Calculated properties

[r2SCAN+rVV10//rev-vdW-DF2] Ti(CH₂)(CH₃)(ads) on Si-terminated TiSi₂(111), C54 phase (remark: the same calculation in rev-vdW-DF2 missed its lab check): formation energy E_f with respect to solid titanium and gaseous CH₄ and H₂ = 0.77 eV